Calculated properties

Formula & Symmetry & observed & Method & Result \\
\hline
CrTh2N3 & Immm & density = 10.623 g/cm³ (U2CrN3 type, X-ray density) & r2SCAN+rVV10 & D_calc 10.63 g cm⁻³; decomposition energy ΔEd (compound minus competing phases) -98 meV atom⁻¹; E_coh 6.82 eV/atom; density of states at the Fermi level 0.12 per eV per atom \\
α-GeSe & Pnma & density = 5.6 g/cm³ (orthorhombic, 298 K), cohesive energy = 642 kJ/mol (heats of formation) & r2SCAN+rVV10 & D_calc 5.37 g cm⁻³; decomposition energy ΔEd (compound minus competing phases) 24 meV atom⁻¹; E_coh 3.60 eV/atom \\
TlZrS₂ & R3̄m & - & GGA-PBEsol & D_calc 6.62 g cm⁻³; density of states at the Fermi level 0.49 per eV per atom \\
GeAs₂Te₄ & R3̄m & density = 6.26 g/cm³ (trigonal, X-ray density) & r2SCAN meta-GGA & D_calc 6.07 g cm⁻³; decomposition energy ΔEd (compound minus competing phases) 47 meV atom⁻¹; E_coh 2.65 eV/atom \\